First-principles data

Q: What does r²SCAN+rVV10 give for MoCl5 adsorbed on a full inhibitor layer of aniline (bound by aniline → C6H6N* + ½ H2; 3.5 per nm²) on W(110), with half a layer of O in threefold hollows (2×1) (1.70 nm² cell) (remark: not checked against measurements; the adsorbed precursor is ionized, so this holds only at about one per cell)?
A: The molecular adsorption energy (negative if bound) is -1.00 eV.

Task: estimate the optB88-vdW//r²SCAN+rVV10 result for MoCl5 adsorbed on a full inhibitor layer of (dimethylamino)trimethylsilane (bound by SiMe3(NMe2) + F* → C2H6N* + SiC3H9F; 2.5 per nm²), less one molecule per cell, on amorphous HfO2 bearing 6.7 fluorine atoms per square nanometer (1.19 nm² of surface per supercell) (remark: not checked against measurements; one patch of a glass that a learned potential made; the slab has a lower form).
Answer: molecular adsorption energy (negative if bound) -1.54 eV

Q: What does r²SCAN+rVV10 give for bis(acetylacetonato)dioxomolybdenum adsorbed on bare (111) face of copper (1.48 nm² of surface per supercell)?
A: The molecular adsorption energy (negative if bound) is -2.19 eV.

Q: What does rev-vdW-DF2//r²SCAN+rVV10 give for dicarbonyl(cyclopentadienyl)(ethyl)ruthenium adsorbed on bare TiN(100) surface (1.16 nm² of surface per supercell) (remark: not checked against measurements)?
A: The molecular adsorption energy (negative if bound) is -1.28 eV.

Task: estimate the r²SCAN+rVV10 result for tricarbonyl(trimethylenemethane)ruthenium adsorbed on α-cristobalite SiO2(101) surface with 4.9 NH2 groups per nm² (1.63 nm² of surface per supercell) (remark: not checked against measurements; the slab has a lower form; the surface is metastable, as it has a lower form).
Answer: molecular adsorption energy (negative if bound) -0.57 eV

Q: What does RPBE//r²SCAN+rVV10 give for H2 adsorbed on a full inhibitor layer of isopropanol (bound by iPrOH → C3H7O* + ½ H2; 3.8 per nm²) on bare (0001) face of ruthenium (1.57 nm² of surface per supercell) (remark: r2SCAN+rVV10 missed its lab check on layers' densities and losses; the adsorbed molecule has a nearly broken bond)?
A: The molecular adsorption energy (negative if bound) is 0.06 eV.

Q: What does RPBE//r²SCAN+rVV10 give for tetrakis(dimethylamido)hafnium adsorbed on bare NiSi(010), in the setting Pnma, whose b is the shortest axis (1.13 nm² cell) (remark: not checked against measurements; crowded by its periodic images; the slab has a lower form)?
A: The molecular adsorption energy (negative if bound) is -0.12 eV.

Task: estimate the optB88-vdW//r²SCAN+rVV10 result for H2O adsorbed on a full inhibitor layer of pyridine (bound by pyridine → C5H4N* + ½ H2; 4.6 per nm²) on bare (110) face of molybdenum (1.54 nm² of surface per supercell) (remark: r2SCAN+rVV10 missed its lab check on layers' densities and losses).
Answer: molecular adsorption energy (negative if bound) -0.31 eV

Task: estimate the rev-vdW-DF2//r²SCAN+rVV10 result for bis(ethylcyclopentadienyl)ruthenium adsorbed on a full inhibitor layer of butanethiol (bound by BuSH → C4H9S* + ½ H2; 7.0 per nm²) on bare Rh(111) (0.99 nm² cell) (remark: not checked against measurements; its electronic state is in doubt; r2SCAN+rVV10's magnetism here may be an artefact).
Answer: molecular adsorption energy (negative if bound) -0.53 eV

Task: estimate the HSE06-D3(BJ)//r²SCAN+rVV10 result for trimethylindium adsorbed on a full inhibitor layer of aniline (bound by aniline + OH* → C6H6N* + H2O; 4.5 per nm²) on amorphous Al2O3 with 7.2 OH per 100 Å² of surface (1.11 nm² of surface per supercell) (remark: not checked against measurements; one patch of a glass that a learned potential made; the slab has a lower form).
Answer: molecular adsorption energy (negative if bound) -0.53 eV

Task: estimate the rev-vdW-DF2//r²SCAN+rVV10 result for (cyclopentadienyl)tris(dimethylamido)hafnium adsorbed on wurtzite-structure (B4) CoO(0001) with 5.7 bridging OH per nm², standing in for the native oxide of cobalt (1.40 nm² of surface per supercell) (remark: not checked against measurements; includes a rearrangement of the surface; this method nearly closes the oxide's gap).
Answer: molecular adsorption energy (negative if bound) -1.30 eV

Q: What does optB88-vdW//r²SCAN+rVV10 give for MoCl5 adsorbed on a full inhibitor layer of butanethiol (bound by BuSH → C4H9S* + H*; 3.6 per nm²), less one molecule per cell, on unpassivated (111)-oriented CoSi2 with a terminal Si-Co-Si trilayer (1.10 nm² of surface per supercell) (remark: not checked against measurements)?
A: The molecular adsorption energy (negative if bound) is -2.16 eV.

Task: estimate the optB88-vdW//r²SCAN+rVV10 result for H2 adsorbed on a-TiO2 (4.1 OH/nm²) bearing O-MoH(C5H5)2* formed by O-H* + Cp2MoH2 → O-MoH(C5H5)2* + H2 (1.46 nm² of surface per supercell) (remark: not checked against measurements; one patch of a glass that a learned potential made).
Answer: molecular adsorption energy (negative if bound) -0.12 eV

Q: What does ωB97M-V//r²SCAN+rVV10 give for H2 adsorbed on AlN(0001), with NH2 on three in four of the top Al atoms and NH3 on the rest, carrying the product of Mo(MeCp)(CO)2(NO) → Mo(MeCp)(CO)(NO)* + CO (1.00 nm² of surface per supercell) (remark: not checked against measurements; the polar slab has an unscreened field)?
A: The molecular adsorption energy (negative if bound) is -0.13 eV.

Q: What does HSE06-D3(BJ)//r²SCAN+rVV10 give for SiH3Cl adsorbed on Si0.5Ge0.5(100)-(2×1), with one H on each dimer atom (1.22 nm² cell) (remark: not checked against measurements; one random arrangement of the alloy)?
A: The molecular adsorption energy (negative if bound) is -0.41 eV.

Task: estimate the HSE06-D3(BJ)//r²SCAN+rVV10 result for (1-ethyl-1,4-cyclohexadiene)(ethylbenzene)ruthenium adsorbed on a-Si3N4 with 4.3 F/nm² and 4.3 NH/nm² (1.16 nm² of surface per supercell) (remark: not checked against measurements; crowded by its periodic images; one patch of a glass that a learned potential made; the slab has a lower form).
Answer: molecular adsorption energy (negative if bound) -1.11 eV